a-InGaZnO (In:Ga:Zn = 2:1:1), O atom (neighbours Ga at 1.89 Å (which has 5 O), Ga at 1.94 Å (5 O), In at 2.05 Å (6 O)), pristine, quenched model 4, 1 eV broadening, energies calibrated against the measured ZnO peak by r2SCAN with half a core hole (remark: such values missed their lab check; a learned potential made the glass) => onset of the O K-edge absorption (where the cross-section reaches 0.25 Mb) 532.10 eV, centroid of the O K-edge absorption (over 528 to 548 eV) 539.54 eV, peak energy of the O K-edge absorption (1st of 3 peaks) 534.3 eV, peak energy of the O K-edge absorption (2nd of 3 peaks) 541.8 eV, peak energy of the O K-edge absorption (3rd of 3 peaks) 545.1 eV
amorphous indium-zinc oxide (1:1 In:Zn), O atom (neighbours Zn at 1.93 Å (which has 4 O), Zn at 1.94 Å (4 O), Zn at 1.97 Å (4 O)), pristine, quenched model 1, 1 eV broadening, energies calibrated against the measured ZnO peak by LAK with a full core hole on r2SCAN geometries (remark: such values missed their lab check; a learned potential made the glass) => onset of the O K-edge absorption (where the cross-section reaches 0.25 Mb) 531.49 eV, centroid of the O K-edge absorption (over 528 to 548 eV) 538.39 eV, peak energy of the O K-edge absorption (1st of 2 peaks) 533.1 eV, peak energy of the O K-edge absorption (2nd of 2 peaks) 542.3 eV
amorphous indium-gallium oxide (1:1 In:Ga), O atom (neighbours Ga at 1.86 Å (which has 5 O), Ga at 1.88 Å (6 O), In at 2.07 Å (4 O); 3.52 Å from the defect) at an O vacancy (charge 0; the missing O was bonded to 1 In and 3 Ga; nearest metals In at 1.5 Å, Ga at 1.6 Å, Ga at 2.7 Å, Ga at 2.7 Å and Ga at 3.1 Å), broadened by 1 eV, energy scale aligned to the experimental peak of ZnO by r2SCAN with a full core hole (remark: such values missed their lab check; a learned potential made the glass; includes a lasting rearrangement of the glass) => onset of the O K-edge absorption (where the cross-section reaches 0.25 Mb) 532.35 eV, centroid of the O K-edge absorption (over 528 to 548 eV) 539.24 eV, peak energy of the O K-edge absorption (1st of 4 peaks) 534.0 eV, peak energy of the O K-edge absorption (2nd of 4 peaks) 535.2 eV, peak energy of the O K-edge absorption (3rd of 4 peaks) 539.2 eV, peak energy of the O K-edge absorption (4th of 4 peaks) 541.7 eV
amorphous Ga2O3, O atom (neighbours Ga at 1.86 Å (which has 4 O), Ga at 1.88 Å (4 O), Ga at 1.94 Å (6 O)), defect-free, quenched sample 2, 1 eV broadening, energy scale calibrated to ZnO's measured peak by LAK with a full core hole on r2SCAN geometries (remark: such values missed their lab check; a learned potential made the glass) => onset of the O K-edge absorption (where the cross-section reaches 0.25 Mb) 533.04 eV, centroid of the O K-edge absorption (over 528 to 548 eV) 538.86 eV, peak energy of the O K-edge absorption (1st of 4 peaks) 535.6 eV, peak energy of the O K-edge absorption (2nd of 4 peaks) 538.5 eV, peak energy of the O K-edge absorption (3rd of 4 peaks) 545.3 eV, peak energy of the O K-edge absorption (4th of 4 peaks) 547.1 eV
amorphous InGaZnO4, O atom (neighbours Ga at 1.87 Å (which has 4 O), Ga at 1.92 Å (4 O), In at 2.11 Å (5 O); 2.56 Å from the defect) at an O vacancy (charge +2; the missing O was bonded to 2 In and 2 Ga; nearest metals Ga at 2.2 Å, In at 2.3 Å, Ga at 2.3 Å, In at 2.7 Å and Zn at 3.0 Å), 1 eV broadening, energy scale calibrated to ZnO's measured peak by LAK with a full core hole on r2SCAN geometries (remark: such values missed their lab check; a learned potential made the glass; includes a lasting rearrangement of the glass) => onset of the O K-edge absorption (where the cross-section reaches 0.25 Mb) 531.76 eV, centroid of the O K-edge absorption (over 528 to 548 eV) 538.72 eV, peak energy of the O K-edge absorption (1st of 4 peaks) 533.5 eV, peak energy of the O K-edge absorption (2nd of 4 peaks) 538.0 eV, peak energy of the O K-edge absorption (3rd of 4 peaks) 542.9 eV, peak energy of the O K-edge absorption (4th of 4 peaks) 546.0 eV
a-InGaZnO (In:Ga:Zn = 5:1:6), O atom (neighbours Zn at 1.93 Å (which has 4 O), In at 2.08 Å (5 O), In at 2.19 Å (6 O)), pristine, quenched model 3, 1 eV broadening, energies calibrated against the measured ZnO peak by LAK with a full core hole on r2SCAN geometries (remark: such values missed their lab check; a learned potential made the glass) => onset of the O K-edge absorption (where the cross-section reaches 0.25 Mb) 530.59 eV, centroid of the O K-edge absorption (over 528 to 548 eV) 538.35 eV, peak energy of the O K-edge absorption (1st of 4 peaks) 531.9 eV, peak energy of the O K-edge absorption (2nd of 4 peaks) 534.0 eV, peak energy of the O K-edge absorption (3rd of 4 peaks) 537.2 eV, peak energy of the O K-edge absorption (4th of 4 peaks) 547.0 eV
a-InGaZnO (In:Ga:Zn = 1:2:1), O atom (neighbours Zn at 1.96 Å (which has 4 O), In at 2.10 Å (5 O), Ga at 2.14 Å (5 O), In at 2.16 Å (6 O)), pristine, quenched model 2, 1 eV broadening, energies calibrated against the measured ZnO peak by r2SCAN with half a core hole (remark: such values missed their lab check; a learned potential made the glass) => onset of the O K-edge absorption (where the cross-section reaches 0.25 Mb) 531.89 eV, centroid of the O K-edge absorption (over 528 to 548 eV) 538.64 eV, peak energy of the O K-edge absorption (1st of 2 peaks) 534.9 eV, peak energy of the O K-edge absorption (2nd of 2 peaks) 538.9 eV
amorphous In-Zn oxide (In:Zn = 1:3), O atom (neighbours Zn at 1.93 Å (which has 4 O), Zn at 1.96 Å (4 O), Zn at 2.00 Å (4 O), In at 2.26 Å (6 O)), defect-free, quenched sample 3, 1 eV broadening, energy scale calibrated to ZnO's measured peak by LAK with a full core hole on r2SCAN geometries (remark: such values missed their lab check; a learned potential made the glass) => onset of the O K-edge absorption (where the cross-section reaches 0.25 Mb) 532.06 eV, centroid of the O K-edge absorption (over 528 to 548 eV) 538.53 eV, peak energy of the O K-edge absorption (1st of 3 peaks) 533.8 eV, peak energy of the O K-edge absorption (2nd of 3 peaks) 536.1 eV, peak energy of the O K-edge absorption (3rd of 3 peaks) 539.7 eV
amorphous In-Ga-Zn oxide (In:Ga:Zn = 10:1:1), O atom (neighbours Zn at 2.04 Å (which has 5 O), In at 2.08 Å (5 O), In at 2.09 Å (6 O)), defect-free, quenched sample 3, rearranged to a lower form, 1 eV broadening, energy scale calibrated to ZnO's measured peak by r2SCAN with half a core hole (remark: such values missed their lab check; a learned potential made the glass) => onset of the O K-edge absorption (where the cross-section reaches 0.25 Mb) 530.74 eV, centroid of the O K-edge absorption (over 528 to 548 eV) 538.35 eV, peak energy of the O K-edge absorption (1st of 4 peaks) 532.4 eV, peak energy of the O K-edge absorption (2nd of 4 peaks) 535.9 eV, peak energy of the O K-edge absorption (3rd of 4 peaks) 538.7 eV, peak energy of the O K-edge absorption (4th of 4 peaks) 541.0 eV
amorphous indium-gallium oxide (3:1 In:Ga), O atom (neighbours In at 2.13 Å (which has 6 O), In at 2.16 Å (6 O), In at 2.16 Å (6 O), In at 2.18 Å (6 O)), pristine, quenched model 1, 1 eV broadening, energies calibrated against the measured ZnO peak by r2SCAN with a full core hole (remark: such values missed their lab check; a learned potential made the glass) => onset of the O K-edge absorption (where the cross-section reaches 0.25 Mb) 532.33 eV, centroid of the O K-edge absorption (over 528 to 548 eV) 538.23 eV, peak energy of the O K-edge absorption (1st of 2 peaks) 534.3 eV, peak energy of the O K-edge absorption (2nd of 2 peaks) 538.5 eV
a-InGaZnO (In:Ga:Zn = 3:1:2), O atom (neighbours Ga at 1.84 Å (which has 4 O), Zn at 1.94 Å (4 O), In at 2.13 Å (6 O)), pristine, quenched model 2, 1 eV broadening, energies calibrated against the measured ZnO peak by LAK with a full core hole on r2SCAN geometries (remark: such values missed their lab check; a learned potential made the glass) => onset of the O K-edge absorption (where the cross-section reaches 0.25 Mb) 532.14 eV, centroid of the O K-edge absorption (over 528 to 548 eV) 538.37 eV, peak energy of the O K-edge absorption (1st of 3 peaks) 534.1 eV, peak energy of the O K-edge absorption (2nd of 3 peaks) 536.9 eV, peak energy of the O K-edge absorption (3rd of 3 peaks) 540.2 eV
amorphous In-Ga-Zn oxide (In:Ga:Zn = 3:1:1), O atom (neighbours In at 2.02 Å (which has 5 O), In at 2.06 Å (6 O), In at 2.09 Å (6 O)), defect-free, quenched sample 4, 1 eV broadening, energy scale calibrated to ZnO's measured peak by r2SCAN with half a core hole (remark: such values missed their lab check; a learned potential made the glass) => onset of the O K-edge absorption (where the cross-section reaches 0.25 Mb) 531.20 eV, centroid of the O K-edge absorption (over 528 to 548 eV) 538.91 eV, peak energy of the O K-edge absorption (1st of 2 peaks) 533.1 eV, peak energy of the O K-edge absorption (2nd of 2 peaks) 542.7 eV
a-InGaZnO (In:Ga:Zn = 2:1:2), mean spectrum of 8 random O atoms, pristine, quenched model 3, 1 eV broadening, energies calibrated against the measured ZnO peak by LAK with a full core hole on r2SCAN geometries (remark: such values missed their lab check; a learned potential made the glass) => onset of the O K-edge absorption (where the cross-section reaches 0.25 Mb) 531.90 eV, centroid of the O K-edge absorption (over 528 to 548 eV) 538.52 eV, peak energy of the O K-edge absorption (the only peak) 534.8 eV
a-InGaZnO (In:Ga:Zn = 5:1:3), O atom (neighbours Zn at 1.92 Å (which has 4 O), In at 2.04 Å (6 O), In at 2.06 Å (6 O)), pristine, quenched model 4, 1 eV broadening, energies calibrated against the measured ZnO peak by r2SCAN with a full core hole (remark: such values missed their lab check; a learned potential made the glass) => onset of the O K-edge absorption (where the cross-section reaches 0.25 Mb) 531.43 eV, centroid of the O K-edge absorption (over 528 to 548 eV) 538.49 eV, peak energy of the O K-edge absorption (1st of 2 peaks) 533.0 eV, peak energy of the O K-edge absorption (2nd of 2 peaks) 537.2 eV
amorphous In2O3 (a-In2O3), O atom (neighbours In at 2.12 Å (which has 6 O), In at 2.12 Å (6 O), In at 2.13 Å (6 O)), pristine, quenched model 4, 1 eV broadening, energies calibrated against the measured ZnO peak by LAK with a full core hole on r2SCAN geometries (remark: such values missed their lab check; a learned potential made the glass) => onset of the O K-edge absorption (where the cross-section reaches 0.25 Mb) 531.12 eV, centroid of the O K-edge absorption (over 528 to 548 eV) 537.79 eV, peak energy of the O K-edge absorption (1st of 3 peaks) 533.2 eV, peak energy of the O K-edge absorption (2nd of 3 peaks) 536.1 eV, peak energy of the O K-edge absorption (3rd of 3 peaks) 538.4 eV
a-InGaZnO (In:Ga:Zn = 1:1:2), O atom (neighbours Ga at 1.89 Å (which has 4 O), Zn at 1.97 Å (5 O), Zn at 2.06 Å (4 O), In at 2.63 Å (6 O); 2.02 Å from the defect) at an O vacancy (charge +2; the missing O was bonded to 2 In and 2 Zn; nearest metals Zn at 2.0 Å, In at 2.4 Å, In at 2.4 Å, Zn at 3.0 Å and Ga at 3.4 Å), broadened by 1 eV, energy scale aligned to the experimental peak of ZnO by r2SCAN with a full core hole (remark: such values missed their lab check; a learned potential made the glass; includes a lasting rearrangement of the glass) => onset of the O K-edge absorption (where the cross-section reaches 0.25 Mb) 531.71 eV, centroid of the O K-edge absorption (over 528 to 548 eV) 538.32 eV, peak energy of the O K-edge absorption (1st of 2 peaks) 532.8 eV, peak energy of the O K-edge absorption (2nd of 2 peaks) 535.5 eV
amorphous In-Ga-Zn oxide (In:Ga:Zn = 1:3:6), O atom (neighbours Zn at 1.90 Å (which has 3 O), Zn at 1.96 Å (4 O), Zn at 1.97 Å (4 O), Zn at 2.00 Å (4 O); 2.68 Å from the defect) at an O vacancy (charge +2; the missing O was bonded to 1 In and 2 Zn; nearest metals In at 2.1 Å, Zn at 2.3 Å, Zn at 3.0 Å, Ga at 3.3 Å and Zn at 3.4 Å), 1 eV broadening, energy scale calibrated to ZnO's measured peak by r2SCAN with a full core hole (remark: such values missed their lab check; a learned potential made the glass) => onset of the O K-edge absorption (where the cross-section reaches 0.25 Mb) 532.29 eV, centroid of the O K-edge absorption (over 528 to 548 eV) 538.73 eV, peak energy of the O K-edge absorption (1st of 3 peaks) 534.6 eV, peak energy of the O K-edge absorption (2nd of 3 peaks) 536.4 eV, peak energy of the O K-edge absorption (3rd of 3 peaks) 547.2 eV
a-InGaZnO (In:Ga:Zn = 4:2:3), O atom (neighbours Ga at 1.82 Å (which has 4 O), Ga at 1.85 Å (4 O), In at 2.07 Å (5 O); 2.33 Å from the defect) at an O vacancy (charge +2; the missing O was bonded to 2 In, 1 Ga and 1 Zn; nearest metals Ga at 2.0 Å, In at 2.1 Å, In at 2.5 Å, Zn at 2.6 Å and Zn at 3.2 Å), broadened by 1 eV, energy scale aligned to the experimental peak of ZnO by r2SCAN with half a core hole (remark: such values missed their lab check; a learned potential made the glass) => onset of the O K-edge absorption (where the cross-section reaches 0.25 Mb) 532.58 eV, centroid of the O K-edge absorption (over 528 to 548 eV) 539.38 eV, peak energy of the O K-edge absorption (the only peak) 536.9 eV
a-InGaZnO (In:Ga:Zn = 1:3:2), O atom (neighbours Ga at 1.82 Å (which has 4 O), Ga at 1.87 Å (5 O), Zn at 2.01 Å (5 O); 3.31 Å from the defect) at an O vacancy (charge +2; the missing O was bonded to 1 In, 1 Ga and 1 Zn; nearest metals In at 2.4 Å, Zn at 2.4 Å, Ga at 3.2 Å, Ga at 3.3 Å and In at 3.4 Å), broadened by 1 eV, energy scale aligned to the experimental peak of ZnO by LAK with a full core hole on r2SCAN geometries (remark: such values missed their lab check; a learned potential made the glass; includes a lasting rearrangement of the glass) => onset of the O K-edge absorption (where the cross-section reaches 0.25 Mb) 532.15 eV, centroid of the O K-edge absorption (over 528 to 548 eV) 538.84 eV, peak energy of the O K-edge absorption (1st of 3 peaks) 534.0 eV, peak energy of the O K-edge absorption (2nd of 3 peaks) 536.9 eV, peak energy of the O K-edge absorption (3rd of 3 peaks) 540.2 eV
a-InGaZnO (In:Ga:Zn = 2:2:1), O atom (neighbours Ga at 1.86 Å (which has 4 O), Zn at 2.01 Å (4 O), In at 2.11 Å (6 O)), pristine, quenched model 2, 1 eV broadening, energies calibrated against the measured ZnO peak by r2SCAN with half a core hole (remark: such values missed their lab check; a learned potential made the glass) => onset of the O K-edge absorption (where the cross-section reaches 0.25 Mb) 531.34 eV, centroid of the O K-edge absorption (over 528 to 548 eV) 538.37 eV, peak energy of the O K-edge absorption (1st of 2 peaks) 535.8 eV, peak energy of the O K-edge absorption (2nd of 2 peaks) 539.0 eV